Simulation summary

According to r2SCAN+U+rVV10 shifted to the HSE06 gap, CsDyVBr₆ in P312, trigonal (remark: 4f levels left out) has an onset of direct absorption at 1 per μm of 4.25 eV, a theoretical onset above band gap of 0.16 eV, an onset of direct absorption at 10 per μm of 5.95 eV, a direct absorption at 589 nm of 0.00 per μm and an efficiency of an ideal solar cell 0.5 μm thick by direct absorption of 0.0 %.
According to r2SCAN shifted to the HSE06 gap, MgZr4(PO4)6 in Pc has an onset of direct absorption at 1 per μm of 6.39 eV, a theoretical onset above band gap of 0.02 eV, an onset of direct absorption at 10 per μm of 6.63 eV, a direct absorption at 589 nm of 0.00 per μm and an efficiency of an ideal solar cell 0.5 μm thick by direct absorption of 0.0 %.
According to r2SCAN shifted to the HSE06 gap + SOC, Pb₃P₄O₁₃ in P1̄, triclinic has an onset of direct absorption at 1 per μm of 5.18 eV, a theoretical onset above band gap of 0.14 eV, an onset of direct absorption at 10 per μm of 5.41 eV, a direct absorption at 589 nm of 0.00 per μm and an efficiency of an ideal solar cell 0.5 μm thick by direct absorption of 0.0 %.
At the r2SCAN shifted to the HSE06 gap level, K₂Sb(SO₄)F₃ in P2₁2₁2₁, orthorhombic shows an onset of direct absorption at 1 per μm of 6.28 eV, a theoretical onset above band gap of 0.03 eV, an onset of direct absorption at 10 per μm of 6.28 eV, a direct absorption at 589 nm of 0.00 per μm and an efficiency of an ideal solar cell 0.5 μm thick by direct absorption of 0.0 %.
At the r2SCAN+rVV10 shifted to the HSE06 gap level, K₂SiSeS₂ in C2/m, monoclinic shows an onset of direct absorption at 1 per μm of 4.10 eV, a theoretical onset above band gap of 0.75 eV, an onset of direct absorption at 10 per μm of 4.63 eV, a direct absorption at 589 nm of 0.00 per μm and an efficiency of an ideal solar cell 0.5 μm thick by direct absorption of 0.1 %.
According to r2SCAN shifted to the HSE06 gap, RbCdRhF₆ in Imma, orthorhombic has an onset of direct absorption at 1 per μm of 3.60 eV, a theoretical onset above band gap of 0.19 eV, an onset of direct absorption at 10 per μm of 3.92 eV, a direct absorption at 589 nm of 0.00 per μm and an efficiency of an ideal solar cell 0.5 μm thick by direct absorption of 0.8 %.
At the r2SCAN+rVV10 shifted to the HSE06 gap level, BaSr₂MnSe₄ in Cmcm, orthorhombic shows an onset of direct absorption at 1 per μm of 3.19 eV, a theoretical onset above band gap of 0.58 eV, an onset of direct absorption at 10 per μm of 3.59 eV, a direct absorption at 589 nm of 0.00 per μm and an efficiency of an ideal solar cell 0.5 μm thick by direct absorption of 2.6 %.
At the r2SCAN+rVV10 shifted to the HSE06 gap level, TbTmH₂Br₄ in P6̄m2, hexagonal (remark: 4f levels left out) shows an onset of direct absorption at 1 per μm of 4.68 eV, a theoretical onset above band gap of 0.09 eV, an onset of direct absorption at 10 per μm of 4.98 eV, a direct absorption at 589 nm of 0.00 per μm and an efficiency of an ideal solar cell 0.5 μm thick by direct absorption of 0.0 %.
At the r2SCAN shifted to the HSE06 gap level, Li₄ZrTiO₆ in C2, monoclinic shows an onset of direct absorption at 1 per μm of 5.30 eV, a theoretical onset above band gap of 0.25 eV, an onset of direct absorption at 10 per μm of 5.47 eV, a direct absorption at 589 nm of 0.00 per μm and an efficiency of an ideal solar cell 0.5 μm thick by direct absorption of 0.0 %.
At the r2SCAN+U shifted to the HSE06 gap level, CaMn2F10 in C2 shows an onset of direct absorption at 1 per μm of 4.60 eV, a theoretical onset above band gap of 0.58 eV, an onset of direct absorption at 10 per μm of 5.19 eV, a direct absorption at 589 nm of 0.00 per μm and an efficiency of an ideal solar cell 0.5 μm thick by direct absorption of 0.0 %.
At the r2SCAN+rVV10 shifted to the HSE06 gap level, Pb₂HgCrO₆ in P1̄, triclinic shows an onset of direct absorption at 1 per μm of 2.91 eV, a theoretical onset above band gap of 0.15 eV, an onset of direct absorption at 10 per μm of 3.10 eV, a direct absorption at 589 nm of 0.00 per μm and an efficiency of an ideal solar cell 0.5 μm thick by direct absorption of 5.9 %.
According to r2SCAN+U shifted to the HSE06 gap, CsMoP₂O₇ in P2₁/c, monoclinic has an onset of direct absorption at 1 per μm of 4.19 eV, a theoretical onset above band gap of 0.08 eV, an onset of direct absorption at 10 per μm of 6.12 eV, a direct absorption at 589 nm of 0.00 per μm and an efficiency of an ideal solar cell 0.5 μm thick by direct absorption of 0.0 %.
According to r2SCAN shifted to the HSE06 gap, CsYZnO3 in Cmcm has an onset of direct absorption at 1 per μm of 4.78 eV, a theoretical onset above band gap of 0.17 eV, an onset of direct absorption at 10 per μm of 5.81 eV, a direct absorption at 589 nm of 0.00 per μm and an efficiency of an ideal solar cell 0.5 μm thick by direct absorption of 0.0 %.
According to r2SCAN shifted to the HSE06 gap, Cd₄ZnF₁₀ in R3̄m, rhombohedral has an onset of direct absorption at 1 per μm of 5.86 eV, a theoretical onset above band gap of 0.89 eV, an onset of direct absorption at 10 per μm of 6.68 eV, a direct absorption at 589 nm of 0.00 per μm and an efficiency of an ideal solar cell 0.5 μm thick by direct absorption of 0.0 %.
According to r2SCAN+rVV10 shifted to the HSE06 gap, GaAlS₃ in C2/m, monoclinic has an onset of direct absorption at 1 per μm of 2.95 eV, a theoretical onset above band gap of 0.05 eV, an onset of direct absorption at 10 per μm of 4.11 eV, a direct absorption at 589 nm of 0.00 per μm and an efficiency of an ideal solar cell 0.5 μm thick by direct absorption of 4.2 %.
At the r2SCAN+U shifted to the HSE06 gap level, KBaTiF₆ in C2/c, monoclinic shows an onset of direct absorption at 1 per μm of 7.93 eV, a theoretical onset above band gap of 4.62 eV, an onset of direct absorption at 10 per μm of 8.28 eV, a direct absorption at 589 nm of 0.00 per μm and an efficiency of an ideal solar cell 0.5 μm thick by direct absorption of 0.1 %.